DFT results

[r²SCAN] rhombohedral HfTaC2 [R-3m]: B_0 = 294 GPa